Computed values

At the r2SCAN+rVV10 on r2SCAN geometries level, an extra Rh atom in ordinary-density amorphous SiO2 built by bond switching (net charge +2, Fermi energy at midgap, cell average over ground-state sites) (remark: not checked against measurements; the glass is a bond-switching model) shows a solution energy (against bulk Rh) of 5.94 eV and a solution energy (against a free Rh atom) of 0.16 eV.